First-principles data

crystal, space group, method, result
LiSrBi, "P4/nmm, #129", AM05, volume per atom 29.0 Å³ per atom
Zr6RuInSi, P-6, HSE, polycrystalline P-wave velocity 5.038 km s⁻¹; aggregate shear-wave velocity VS 2.633 km s⁻¹; θD^el 319.2 K